Computed values

With r2SCAN-D4/SMD//B3LYP-D4, we obtain for the aqueous cleavage of the Si-Sb bond of SiH2(OH)-SbH2 (a cluster model of antimony-doped silicon) by water (helped by NH3) (3 further explicit waters, etchant at 1 mol/L, associative path) (remark: this method missed its lab check) a Gibbs energy of activation at 25 °C taken as the largest increase from the reactants or any preceding minimum of 45.5 kJ/mol and a log10 of the pseudo-first-order Eyring rate constant per bond in s⁻¹ at 25 °C and 1 mol/L etchant of 4.8.
Calculations on the aqueous cleavage of the B-O bond of B(OH)F-OSi(OH)3 (a cluster model of borosilicate glass) by F⁻ with NH4⁺ (3 further explicit waters, etchant at 1 mol/L, its parts already together, associative path) with PBE0-D3(BJ)/SMD//B3LYP-D4 (remark: this method missed its lab check; rough, as its top isn't a saddle) yield a Gibbs energy of activation at 25 °C taken as the largest increase from the reactants or any preceding minimum of 77.9 kJ/mol and a per-bond log10 TST rate (rate in s⁻¹) for 1 M preassociated etchant at T = 25 °C of -0.9.
Calculations on Si-Si bond cleavage in Si(OH)$_{3}$-SiH$_{2}$PH$_{2}$ by HF$_{2}$⁻ in aqueous solution (P-doped Si cluster model) (3 further explicit waters, etchant at 1 mol/L, associative path) with ωB97M-V/SMD//B3LYP-D4 (remark: this method missed its lab check) yield a Gibbs energy of activation at 25 °C taken as the largest increase from the reactants or any preceding minimum of 53.3 kJ/mol, a log10 of the pseudo-first-order Eyring rate constant per bond in s⁻¹ at 25 °C and 1 mol/L etchant of 3.4 and a common logarithm of the per-bond second-order rate constant k$_{2}$ in L mol⁻¹ s⁻¹ (Eyring theory, 25 °C, infinite dilution) of 3.4.
With r2SCAN-D4/SMD//B3LYP-D4, we obtain for Si-H bond oxidation by H$_{2}$O$_{2}$ in water (SiGe cluster model SiH(GeH$_{3}$)(OH)-H) (3 further explicit waters, etchant at 1 mol/L, an alternative to the lowest path found, multistep oxidation) (remark: this method missed its lab check) a Gibbs energy of activation at 25 °C taken as the largest increase from the reactants or any preceding minimum of 71.3 kJ/mol.
Calculations on the aqueous cleavage of the Hf-O bond of Hf(OH)3-OHf(OH)3 (a cluster model of HfO2) by H3PO4 (2 further explicit waters, etchant at 1 mol/L, an alternative to the lowest path found, a path on which the metal first binds the new group) with PBE0-D3(BJ)/SMD//B3LYP-D4 (remark: this method missed its lab check; the metal has fewer neighbors than in many solids, so may react far more easily than its film; the metal may hold too few waters; ωB97M-V's barriers on metals are below measured ones; forms with a further bridge, which can be much lower, were left out) yield a Gibbs energy of activation at 25 °C taken as the largest increase from the reactants or any preceding minimum of 44.2 kJ/mol.
With PBE0-D3(BJ)/SMD//B3LYP-D4, we obtain for the aqueous cleavage of the Ti-O bond of Ti(OH)2F-OTi(OH)3 (a cluster model of TiO2) by OH⁻ (3 further explicit waters, etchant at 1 mol/L, hydrolysis) (remark: this method missed its lab check; the metal has fewer neighbors than in many solids, so may react far more easily than its film; the metal may hold too few waters; ωB97M-V's barriers on metals are below measured ones; forms with a further bridge, which can be much lower, were left out) a Gibbs energy of activation at 25 °C taken as the largest increase from the reactants or any preceding minimum of 26.3 kJ/mol and a log10 of the pseudo-first-order Eyring rate constant per bond in s⁻¹ at 25 °C and 1 mol/L etchant of 8.2.
Calculations on the aqueous cleavage of the Si-H bond of Si-H on the dimer of a nine-atom cage cut from Si(100) and capped with H (a cluster model of silicon) by NH2O⁻ (3 further explicit waters, etchant at 1 mol/L, associative path) with ωB97M-V/SMD//B3LYP-D4 (remark: this method missed its lab check) yield a Gibbs energy of activation at 25 °C taken as the largest increase from the reactants or any preceding minimum of 75.1 kJ/mol, a log10 of the pseudo-first-order Eyring rate constant per bond in s⁻¹ at 25 °C and 1 mol/L etchant of -0.4 and a common logarithm of the per-bond second-order rate constant k$_{2}$ in L mol⁻¹ s⁻¹ (Eyring theory, 25 °C, infinite dilution) of -0.4.
With ωB97M-V/C-PCM//B3LYP-D4, we obtain for the aqueous GeH$_{2}$(OH)-SeGeH$_{3}$ + OH⁻ reaction (Ge–Se cleavage, GeSe cluster model) (3 further explicit waters, etchant at 1 mol/L, direct path with no adduct) (remark: this method missed its lab check) a Gibbs energy of activation at 25 °C taken as the largest increase from the reactants or any preceding minimum of 30.4 kJ/mol and a log10 of the pseudo-first-order Eyring rate constant per bond in s⁻¹ at 25 °C and 1 mol/L etchant of 7.5.
Calculations on the aqueous Sn(OH)$_{2}$F-OSn(OH)$_{3}$ + OH⁻ reaction (Sn–O cleavage, SnO$_{2}$ cluster model) (3 further explicit waters, etchant at 1 mol/L, hydrolysis) with ωB97M-V/SMD//B3LYP-D4 (remark: this method missed its lab check; the metal has fewer neighbors than in many solids, so may react far more easily than its film; the metal may hold too few waters; ωB97M-V's barriers on metals are below measured ones; forms with a further bridge, which can be much lower, were left out) yield a Gibbs energy of activation at 25 °C taken as the largest increase from the reactants or any preceding minimum of 47.5 kJ/mol and a log10 of the pseudo-first-order Eyring rate constant per bond in s⁻¹ at 25 °C and 1 mol/L etchant of 4.5.
Calculations on HF-induced splitting of AlCl2(H2O)-NH2 (AlN model cluster) at its Al–N bond under aqueous conditions (3 additional explicit water molecules, 1 M etchant, pathway in which the metal first binds the incoming group) with LC-ωPBE-D3(BJ)/SMD//B3LYP-D4 (remark: this method missed its lab check; the metal has fewer neighbors than in many solids, so may react far more easily than its film; the metal may hold too few waters; ωB97M-V's barriers on metals are below measured ones) yield a Gibbs energy of activation at 25 °C taken as the largest increase from the reactants or any preceding minimum of 57.6 kJ/mol and a log10 of the pseudo-first-order Eyring rate constant per bond in s⁻¹ at 25 °C and 1 mol/L etchant of 2.7.
With ωB97M-V/C-PCM//B3LYP-D4, we obtain for the aqueous cleavage of the Al-N bond of Al(OH)2(H2O)-NH2 (a cluster model of AlN) by HF (3 further explicit waters, etchant at 1 mol/L, a path on which the metal first binds the new group) (remark: this method missed its lab check; the metal has fewer neighbors than in many solids, so may react far more easily than its film; the metal may hold too few waters; ωB97M-V's barriers on metals are below measured ones) a Gibbs energy of activation at 25 °C taken as the largest increase from the reactants or any preceding minimum of 31.8 kJ/mol and a log10 of the pseudo-first-order Eyring rate constant per bond in s⁻¹ at 25 °C and 1 mol/L etchant of 7.2.
With ωB97M-V/SMD//B3LYP-D4, we obtain for Si-Ge bond oxidation of the SiGe model cluster Si(GeH$_{3}$)$_{2}$(OH)-GeH$_{3}$ by aqueous peroxyacetic acid/HF (3 further explicit waters, etchant at 1 mol/L, its parts already together, multistep oxidation) (remark: this method missed its lab check; ωB97M-V's barriers for Ge and SiGe are far above those from measured etch rates) a Gibbs energy of activation at 25 °C taken as the largest increase from the reactants or any preceding minimum of 85.2 kJ/mol and a per-bond log10 TST rate (rate in s⁻¹) for 1 M preassociated etchant at T = 25 °C of -2.1.
Calculations on the aqueous SiCl$_{2}$(OH)-Cl + H2O reaction (Si–Cl cleavage assisted by HF) (3 further explicit waters, etchant at 1 mol/L, associative path) with ωB97M-V/C-PCM//B3LYP-D4 (remark: this method missed its lab check; another of the molecules may react from a side branch more easily) yield a Gibbs energy of activation at 25 °C taken as the largest increase from the reactants or any preceding minimum of 54.6 kJ/mol.
With r2SCAN-D4/SMD//B3LYP-D4, we obtain for the cleavage of the Si-C bond of SiF$_{3}$-CH$_{2}$F by water in aqueous solution, with SiF$_{3}$-CH$_{2}$F as a cluster model of a low-k film as made or after a plasma (3 further explicit waters, in pure water, an alternative to the lowest path found, associative path) (remark: this method missed its lab check; rough, as a constrained structure stands in for a saddle) a Gibbs energy of activation at 25 °C taken as the largest increase from the reactants or any preceding minimum of 117.5 kJ/mol.
Calculations on the aqueous cleavage of the Si-Ge bond of SiH2(GeH3)-GeH3 (a cluster model of SiGe) by F⁻ with NH4⁺ (3 further explicit waters, etchant at 1 mol/L, its parts already together, associative path) with PBE0-D3(BJ)/SMD//B3LYP-D4 (remark: this method missed its lab check; ωB97M-V's barriers for Ge and SiGe are far above those from measured etch rates) yield a Gibbs energy of activation at 25 °C taken as the largest increase from the reactants or any preceding minimum of 95.9 kJ/mol and a per-bond log10 TST rate (rate in s⁻¹) for 1 M preassociated etchant at T = 25 °C of -4.0.
With DLPNO-CCSD(T)/CBS//B3LYP-D4 plus ωB97M-V/SMD solvation, we obtain for the Si-O bond cleavage of Si(OH)$_{2}$F-OH by aqueous HF together with HCl (3 further explicit waters, etchant at 1 mol/L, its parts already together, associative path) (remark: this method missed its lab check) a Gibbs energy of activation at 25 °C taken as the largest increase from the reactants or any preceding minimum of 47.6 kJ/mol and a per-bond log10 TST rate (rate in s⁻¹) for 1 M preassociated etchant at T = 25 °C of 4.5.
With r2SCAN-D4/SMD//B3LYP-D4, we obtain for HF-induced splitting of GaF$_{2}$(H$_{2}$O)-NHGa(OH)$_{2}$(H$_{2}$O) (GaN model cluster) at its Ga–N bond with H$_{3}$O⁺ as co-reactant under aqueous conditions (3 further explicit waters, etchant at 1 mol/L, its parts already together, a path on which the metal first binds the new group) (remark: this method missed its lab check; the metal has fewer neighbors than in many solids, so may react far more easily than its film; the metal may hold too few waters; ωB97M-V's barriers on metals are below measured ones; forms with a further bridge, which can be much lower, were left out) a Gibbs energy of activation at 25 °C taken as the largest increase from the reactants or any preceding minimum of 61.0 kJ/mol and a per-bond log10 TST rate (rate in s⁻¹) for 1 M preassociated etchant at T = 25 °C of 2.1.
With ωB97M-V/C-PCM//B3LYP-D4, we obtain for Si-H bond scission in Si(OSiH$_{3}$)$_{2}$(SiH$_{3}$)-H by water, helped by H$_{3}$PO$_{4}$, in aqueous solution (cluster model of native silicon oxide) (3 further explicit waters, etchant at 1 mol/L, an alternative to the lowest path found, associative path) (remark: this method missed its lab check) a Gibbs energy of activation at 25 °C taken as the largest increase from the reactants or any preceding minimum of 109.2 kJ/mol.
Calculations on the aqueous B(OH)$_{2}$-OSi(OH)$_{3}$ + H2O reaction (B-O cleavage, borosilicate glass cluster model) (2 further explicit waters, in pure water, an alternative to the lowest path found, associative path) with DLPNO-CCSD(T)/CBS//B3LYP-D4 plus ωB97M-V/SMD solvation (remark: this method missed its lab check) yield a Gibbs energy of activation at 25 °C taken as the largest increase from the reactants or any preceding minimum of 85.6 kJ/mol.
Calculations on the aqueous cleavage of the Si-Si bond of SiH(OSiH3)(SiH3)-SiH3 (a cluster model of silicon's native oxide) by HF with H3O⁺ (3 further explicit waters, etchant at 1 mol/L, its parts already together, direct path with no adduct) with LC-ωPBE-D3(BJ)/SMD//B3LYP-D4 (remark: this method missed its lab check) yield a Gibbs energy of activation at 25 °C taken as the largest increase from the reactants or any preceding minimum of 140.7 kJ/mol and a per-bond log10 TST rate (rate in s⁻¹) for 1 M preassociated etchant at T = 25 °C of -11.9.
With ωB97M-V/SMD//B3LYP-D4, we obtain for the reaction in water of the H$_{2}$PO$_{4}$⁻ anion with the silicon nitride model compound Si(NHSiH$_{3}$)F$_{2}$-NHSiH$_{3}$ to break the Si–N bond (3 further explicit waters, etchant at 1 mol/L, associative path) (remark: this method missed its lab check; ωB97M-V's Si-N barriers are far below those from measured etch rates) a Gibbs energy of activation at 25 °C taken as the largest increase from the reactants or any preceding minimum of 38.1 kJ/mol, a log10 of the pseudo-first-order Eyring rate constant per bond in s⁻¹ at 25 °C and 1 mol/L etchant of 6.1 and a common logarithm of the per-bond second-order rate constant k$_{2}$ in L mol⁻¹ s⁻¹ (Eyring theory, 25 °C, infinite dilution) of 6.1.
Calculations on the reaction in water of the H$_{2}$F$_{3}$⁻ anion with the silicon nitride model compound Si(NH$_{2}$)(OH)$_{2}$-N(SiH$_{3}$)$_{2}$ to break the Si–N bond (3 further explicit waters, etchant at 1 mol/L, an alternative to the lowest path found, associative path) with LC-ωPBE-D3(BJ)/SMD//B3LYP-D4 (remark: this method missed its lab check; ωB97M-V's Si-N barriers are far below those from measured etch rates) yield a Gibbs energy of activation at 25 °C taken as the largest increase from the reactants or any preceding minimum of 31.6 kJ/mol.
With PBE0-D3(BJ)/SMD//B3LYP-D4, we obtain for Si–H cleavage of SiH(OH)$_{2}$-H by F⁻ (in water) (3 further explicit waters, etchant at 1 mol/L, an alternative to the lowest path found, associative path) (remark: this method missed its lab check) a Gibbs energy of activation at 25 °C taken as the largest increase from the reactants or any preceding minimum of 70.4 kJ/mol.
With ωB97M-V/SMD//B3LYP-D4, we obtain for the reaction in water of the H$_{2}$PO$_{4}$⁻ anion with the silicon nitride model compound Si(NHSiH$_{3}$)(NH$_{2}$)$_{2}$-NHSiH$_{3}$ to break the Si–N bond (3 further explicit waters, etchant at 1 mol/L, associative path) (remark: this method missed its lab check; ωB97M-V's Si-N barriers are far below those from measured etch rates) a Gibbs energy of activation at 25 °C taken as the largest increase from the reactants or any preceding minimum of 32.6 kJ/mol, a log10 of the pseudo-first-order Eyring rate constant per bond in s⁻¹ at 25 °C and 1 mol/L etchant of 7.1 and a common logarithm of the per-bond second-order rate constant k$_{2}$ in L mol⁻¹ s⁻¹ (Eyring theory, 25 °C, infinite dilution) of 7.1.
With r2SCAN-D4/SMD//B3LYP-D4, we obtain for acid hydrolysis of the Si-O bond in the Si(CH$_{2}$CH$_{2}$CF$_{3}$)(CH$_{3}$)$_{2}$-OSiH$_{3}$ cluster model of a silylated oxide or low-k film by H$_{3}$O⁺ in aqueous solution (3 further explicit waters, etchant at 1 mol/L, associative path) (remark: this method missed its lab check; probably too high, as the hydronium must stay beside the bond) a Gibbs energy of activation at 25 °C taken as the largest increase from the reactants or any preceding minimum of 103.6 kJ/mol and a log10 of the pseudo-first-order Eyring rate constant per bond in s⁻¹ at 25 °C and 1 mol/L etchant of -5.4.
With PBE0-D3(BJ)/SMD//B3LYP-D4, we obtain for the aqueous etch step in which water breaks the Si-O bond of the Hf-silicate cluster SiF$_{3}$-OHf(OH)$_{3}$ with the aid of H$_{3}$PO$_{4}$ (3 further explicit waters, etchant at 1 mol/L, associative path) (remark: this method missed its lab check; the metal has fewer neighbors than in many solids, so may react far more easily than its film; the metal may hold too few waters; forms with a further bridge, which can be much lower, were left out) a Gibbs free energy barrier at 25 °C (largest rise from the reactants or any preceding minimum, including off-path minima) of 55.3 kJ/mol and a log10 of the pseudo-first-order Eyring rate constant per bond in s⁻¹ at 25 °C and 1 mol/L etchant of 3.1.
With PBE0-D3(BJ)/SMD//B3LYP-D4, we obtain for the aqueous cleavage of the Si-Ge bond of SiH2-Ge on an edge of a ten-atom cage cut from silicon and capped with H, as on a (100) face, with Si elsewhere (a cluster model of SiGe) by OH⁻ (3 further explicit waters, etchant at 1 mol/L, direct path with no adduct) (remark: this method missed its lab check; ωB97M-V's barriers for Ge and SiGe are far above those from measured etch rates) a Gibbs energy of activation at 25 °C taken as the largest increase from the reactants or any preceding minimum of 52.0 kJ/mol and a log10 of the pseudo-first-order Eyring rate constant per bond in s⁻¹ at 25 °C and 1 mol/L etchant of 3.7.
Calculations on the aqueous cleavage of the Si-H bond of Si(SiH3)3-H (a cluster model of silicon) by water (1 further explicit water, in pure water, direct path with no adduct) with LC-ωPBE-D3(BJ)/SMD//B3LYP-D4 (remark: this method missed its lab check) yield a Gibbs energy of activation at 25 °C taken as the largest increase from the reactants or any preceding minimum of 181.2 kJ/mol and a log10 of the Eyring rate constant per bond (s⁻¹) in pure water at 25 °C of -18.9.
Calculations on the aqueous cleavage of the In-N bond of In(OH)F(H2O)-NHIn(OH)2(H2O) (a cluster model of InN) by H3PO4 (3 further explicit waters, etchant at 1 mol/L, a path on which the metal first binds the new group) with r2SCAN-D4/SMD//B3LYP-D4 (remark: this method missed its lab check; the metal has fewer neighbors than in many solids, so may react far more easily than its film; the metal may hold too few waters; ωB97M-V's barriers on metals are below measured ones; forms with a further bridge, which can be much lower, were left out) yield a Gibbs free energy barrier at 25 °C (largest rise from the reactants or any preceding minimum, including off-path minima) of 73.7 kJ/mol and a log10 of the pseudo-first-order Eyring rate constant per bond in s⁻¹ at 25 °C and 1 mol/L etchant of -0.1.
With ωB97M-V/SMD//B3LYP-D4, we obtain for F⁻-induced Si–N bond scission in Si(NH$_{2}$)$_{2}$(OH)-NHSiH$_{3}$ (a cluster representing silicon nitride) in water (6 further explicit waters, etchant at 1 mol/L, associative path) (remark: this method missed its lab check; ωB97M-V's Si-N barriers are far below those from measured etch rates) a Gibbs energy of activation at 25 °C taken as the largest increase from the reactants or any preceding minimum of 51.7 kJ/mol, a log10 of the pseudo-first-order Eyring rate constant per bond in s⁻¹ at 25 °C and 1 mol/L etchant of 3.7 and a common logarithm of the per-bond second-order rate constant k$_{2}$ in L mol⁻¹ s⁻¹ (Eyring theory, 25 °C, infinite dilution) of 3.7.
With r2SCAN-D4/SMD//B3LYP-D4, we obtain for Ga–N bond breaking in Ga(NH$_{2}$)$_{2}$(NH$_{3}$)-NHGa(NH$_{2}$)$_{2}$(NH$_{3}$) (GaN model cluster) by H$_{2}$O$_{2}$(aq) with its O–O bond retained (3 further explicit waters, etchant at 1 mol/L, a path on which the metal first binds the new group) (remark: this method missed its lab check; the metal has fewer neighbors than in many solids, so may react far more easily than its film; the metal may hold too few waters; ωB97M-V's barriers on metals are below measured ones; forms with a further bridge, which can be much lower, were left out) a Gibbs energy of activation at 25 °C taken as the largest increase from the reactants or any preceding minimum of 44.9 kJ/mol and a log10 of the pseudo-first-order Eyring rate constant per bond in s⁻¹ at 25 °C and 1 mol/L etchant of 4.9.
Calculations on acid hydrolysis of the Si–N bond in the silicon nitride cluster model SiF$_{3}$-NHSiH$_{3}$ by H$_{3}$O⁺ in aqueous solution (6 further explicit waters, etchant at 1 mol/L, associative path) with LC-ωPBE-D3(BJ)/SMD//B3LYP-D4 (remark: this method missed its lab check; ωB97M-V's Si-N barriers are far below those from measured etch rates) yield a Gibbs energy of activation at 25 °C taken as the largest increase from the reactants or any preceding minimum of 39.4 kJ/mol and a log10 of the pseudo-first-order Eyring rate constant per bond in s⁻¹ at 25 °C and 1 mol/L etchant of 5.9.